- C4H10Br2CuN10 (space group P-1, No. 2), under 8 GPa: rVV10 lowest optical phonon at the zone centre (negative if imaginary) 76.27 cm⁻¹
- LaGa2 (space group P6/mmm), +2% uniaxial strain along [1-100], other dimensions held: SG4 lowest optical phonon at the zone centre (negative if imaginary) 65.14 cm⁻¹
- C13H12N2O2 (space group P-1): rVV10 lowest optical phonon at the zone centre (negative if imaginary) 47.21 cm⁻¹
- Hg7S2Se2Te3 (space group R3m): PET-OMat-S+D3(BJ) (machine-learned potential) lowest optical phonon at the zone centre (negative if imaginary) 11.49 cm⁻¹
- Ag2ZnSiS2Se2 (space group C2, No. 5): PET-MAD-S 1.6 (machine-learned potential) lowest optical phonon at the zone centre (negative if imaginary) 41.12 cm⁻¹
- ZrTaN2 (space group Pmma, No. 51): PET-OMAD-S (machine-learned potential) lowest optical phonon at the zone centre (negative if imaginary) 112.1 cm⁻¹
- Ta7Co (space group I4/mmm, No. 139): PET-OMat-S (machine-learned potential) lowest optical phonon at the zone centre (negative if imaginary) 97.16 cm⁻¹
- antiperovskite La3InN, under biaxial strain of +3% in the (001) plane: r²SCAN lowest optical phonon at the zone centre (negative if imaginary) 73.01 cm⁻¹